Compound  Symmetry  Case  Theory  Remark  Result
Y3LuCo4  Cm  at 5 GPa  HSEsol  doubtful: it relaxed to a cell whose proportions differ from the given one's by over 8%  density of states within about 0.2 eV of the Fermi energy 0.384 states/eV per atom
ZrCu6Al  P4/mmm  on the lattice of ZrNi6Al  r2SCAN  -  density of states within about 0.2 eV of the Fermi energy 0.473 states/eV per atom
WMnIrRh  I-4m2  -  LDA  not the ground state  density of states within about 0.2 eV of the Fermi energy 1.008 states/eV per atom; average v_F 3.413 10⁵ m/s; spin polarisation near the Fermi level 12.34 %; largest local spin magnetic moment μ_spin 2.396 μB
MgHfSb  P4/nmm  -  rev-vdW-DF2  -  density of states within about 0.2 eV of the Fermi energy 0.296 states/eV per atom
SrCuGe2  R-3m  -  WC  -  density of states within about 0.2 eV of the Fermi energy 0.311 states/eV per atom; average v_F 7.495 10⁵ m/s
Sc4InGeC2  P-6m2  -  r2SCAN-L  -  density of states within about 0.2 eV of the Fermi energy 0.355 states/eV per atom
HgSnS2  R-3m  -  r2SCAN  -  density of states within about 0.2 eV of the Fermi energy 0.173 states/eV per atom
CaNi3B  P4mm  on the lattice of CaPt3B  optPBE-vdW  doubtful: a control may not isolate what it is meant to, or may not be quite as described  density of states within about 0.2 eV of the Fermi energy 0.633 states/eV per atom
Fe2SiGe  P4/mmm  -  PBEsol  -  density of states within about 0.2 eV of the Fermi energy 0.309 states/eV per atom; average v_F 2.430 10⁵ m/s; G_Hill 88.40 GPa; VRH-averaged elastic modulus E 235.5 GPa; elastic constant C11 345.5 GPa; elastic constant C12 215.9 GPa
ZrTi2AlB  P4/mmm  -  HSEsol  -  density of states within about 0.2 eV of the Fermi energy 0.435 states/eV per atom; G_Hill 109.5 GPa; VRH-averaged elastic modulus E 261.5 GPa; elastic constant C11 333.5 GPa; elastic constant C12 54.92 GPa; elastic constant C13 38.84 GPa
VCo  P2_1/m  -  r2SCAN  -  density of states within about 0.2 eV of the Fermi energy 0.871 states/eV per atom; average v_F 3.065 10⁵ m/s
Heusler FeCo2Ge  Fm-3m  -  LDA  -  density of states within about 0.2 eV of the Fermi energy 1.497 states/eV per atom; average v_F 1.804 10⁵ m/s; spin polarisation near the Fermi level -71.26 %; largest local spin magnetic moment μ_spin 2.518 μB
NbWGe2Si2  Cmmm  -  r2SCAN  -  density of states within about 0.2 eV of the Fermi energy 0.251 states/eV per atom; Drude plasma energy ħω_p averaged over directions 4.252 eV; ⟨ρλ⟩ (orientational average) 18.23 10⁻¹⁶ Ω m²
Ru2O2IBr3  P1  -  rVV10  doubtful: it relaxed to a cell whose proportions differ from the given one's by over 8%  density of states within about 0.2 eV of the Fermi energy 0.360 states/eV per atom
TiRh3  Pm-3m  -1.5% uniaxial strain along [111]  r2SCAN  -  density of states within about 0.2 eV of the Fermi energy 0.843 states/eV per atom; average v_F 4.355 10⁵ m/s; strain energy E_s 4.456 meV per atom; uniaxial stress (tension positive) -6.902 GPa
FePtSi2  P4/mmm  -  r2SCAN  -  density of states within about 0.2 eV of the Fermi energy 0.266 states/eV per atom; average v_F 7.615 10⁵ m/s; spin polarisation near the Fermi level 9.93 %; largest local spin magnetic moment μ_spin 1.725 μB
GdIr2Ga2  I4/mmm  +2% uniaxial strain along [001], other dimensions held  PBEsol+U  -  density of states within about 0.2 eV of the Fermi energy 0.507 states/eV per atom; spin polarisation near the Fermi level -4.18 %; largest local spin magnetic moment μ_spin 6.928 μB
Ta5Ru3  P4/mmm  -  r2SCAN  doubtful: the average over energy may be far from the value at the Fermi level itself, and can even change the other way  density of states within about 0.2 eV of the Fermi energy 1.063 states/eV per atom
Nd2PtCu  Amm2  -  r2SCAN  -  density of states within about 0.2 eV of the Fermi energy 1.856 states/eV per atom; average v_F 1.574 10⁵ m/s; spin polarisation near the Fermi level 62.24 %; largest local spin magnetic moment μ_spin 3.007 μB
Y2Pt2In  Immm  -  r2SCAN+rVV10  -  density of states within about 0.2 eV of the Fermi energy 0.517 states/eV per atom
YZrSn  P4/nmm  -  r2SCAN+rVV10  -  density of states within about 0.2 eV of the Fermi energy 0.664 states/eV per atom
Au2AgZn  P4/mmm  at 3 GPa  BLYP  -  density of states within about 0.2 eV of the Fermi energy 0.283 states/eV per atom; average v_F 11.03 10⁵ m/s
SrMg6In2  P4/mmm  -  PBEsol+U  -  density of states within about 0.2 eV of the Fermi energy 0.409 states/eV per atom
LaIr2B2N  I4/mmm  +1.6% uniaxial strain along [001], other dimensions held  HSE03  -  density of states within about 0.2 eV of the Fermi energy 0.120 states/eV per atom; strain energy E_s 3.656 meV per atom; uniaxial stress (tension positive) 5.829 GPa
MoAl  P4/nmm  -  BLYP  -  density of states within about 0.2 eV of the Fermi energy 0.526 states/eV per atom; average v_F 4.384 10⁵ m/s
Sr3Ga2SnPb  Imm2  on the lattice of Sr3Ga2SnGe  PBEsol  -  density of states within about 0.2 eV of the Fermi energy 0.295 states/eV per atom
L12 ScRh3  -  -  vdW-DF3-opt2  -  density of states within about 0.2 eV of the Fermi energy 0.948 states/eV per atom; average v_F 3.960 10⁵ m/s
Mo4AlSnC2  P-6m2  on the lattice of Nb4AlSnC2  LDA  -  density of states within about 0.2 eV of the Fermi energy 0.730 states/eV per atom
V4AuAlC2  P-6m2  -  optB86b-vdW  -  density of states within about 0.2 eV of the Fermi energy 0.509 states/eV per atom
Ba4MgAl  P4/mmm  -  LAK  -  density of states within about 0.2 eV of the Fermi energy 0.776 states/eV per atom
hcp elemental cadmium  -  -2.25% uniaxial strain along [11-20], other dimensions held  PBEsol  -  density of states within about 0.2 eV of the Fermi energy 0.272 states/eV per atom; Drude plasma energy ħω_p averaged over directions 8.129 eV; ⟨ρλ⟩ (orientational average) 11.25 10⁻¹⁶ Ω m²; strain energy E_s 3.640 meV per atom; uniaxial stress (tension positive) -2.570 GPa
Sc2Si  Cmcm  on the lattice of Y2Si  HSE06  -  density of states within about 0.2 eV of the Fermi energy 0.328 states/eV per atom